First-principles data

Na3InF6 [P21/c] by DFT-PBE => ΔE_f -2.68 eV per atom
Li₂Ca [#194] by DFT (r2SCAN) => ΔE_f 0.06 eV per atom
CsKTeI₄ [#2] by DFT (r2SCAN) => ΔE_f -1.05 eV per atom
KMnSbCl₆ [#149] by DFT (r2SCAN) => ΔE_f -1.50 eV per atom
TiNbSi [I4/mmm] by DFT (r2SCAN) => ΔE_f -0.66 eV per atom
Ti₄GeC₃ [#194] by DFT (r2SCAN) => ΔE_f -0.96 eV per atom
Li₃Al₆O₈ [#164] by DFT (r2SCAN) => ΔE_f -2.69 eV per atom
AgAuF₆ [#148] by DFT (r2SCAN) => ΔE_f -1.20 eV per atom
CsPb₂FeO₆ [#12] by r2SCAN+rVV10 => ΔE_f -1.26 eV per atom
MgSiF₆ [#225] by DFT (r2SCAN) => ΔE_f -3.60 eV per atom
Mn₂(OH)₃I [#11] by r2SCAN+rVV10 => ΔE_f -1.35 eV per atom
FePd [#141] by DFT (r2SCAN) => ΔE_f -0.07 eV per atom
BiMgO2Br [P4mm] by r2SCAN+rVV10 => ΔE_f -1.92 eV per atom
Nb₅CoAuGa [#69] by DFT (r2SCAN) => ΔE_f -0.19 eV per atom
LaY2Ge6 [Immm] by DFT (r2SCAN) => ΔE_f -0.67 eV per atom
Rb2AgMnF6 [I4/mmm] by r2SCAN+U => ΔE_f -2.64 eV per atom
KMn₃O₆ [#40] by DFT (r2SCAN) => ΔE_f -2.07 eV per atom
CsKCrO₄ [#156] by DFT (r2SCAN) => ΔE_f -2.14 eV per atom
RbVF3 [R-3m] by r2SCAN+rVV10 => ΔE_f -3.09 eV per atom
Ba₂Pd₁₅Ag₂ [#166] by DFT (r2SCAN) => ΔE_f -0.23 eV per atom
SnSi₂Br₄ [#164] by r2SCAN+rVV10 => ΔE_f -0.59 eV per atom
Mo₂FeBe₃ [#194] by DFT (r2SCAN) => ΔE_f -0.19 eV per atom
Ti₇CrFe₈ [#221] by DFT-PBEsol => ΔE_f -0.35 eV per atom
KZn4TlSb4 [Pmc21] by DFT (r2SCAN) => ΔE_f -0.17 eV per atom
Li₂BeGeO₄ [#31] by DFT (r2SCAN) => ΔE_f -2.35 eV per atom
CrTiF5 [C2/c] by DFT (r2SCAN) => ΔE_f -3.24 eV per atom
KZn₂(BO₃)Cl₂ [#155] by hybrid DFT (HSE06) => ΔE_f -1.97 eV per atom
Cs2BaPa2O7 [I4/mmm] by DFT (r2SCAN) => ΔE_f -3.30 eV per atom
K₂SnSeS [#62] by DFT (r2SCAN) => ΔE_f -1.09 eV per atom
HfNi₃Au₂ [#160] by DFT (r2SCAN) => ΔE_f -0.33 eV per atom
ordered KW₀.₅Mo₀.₅O₃ [#12] by r2SCAN+U => ΔE_f -2.22 eV per atom
SiP₂O₇ [#176] by DFT (r2SCAN) => ΔE_f -2.50 eV per atom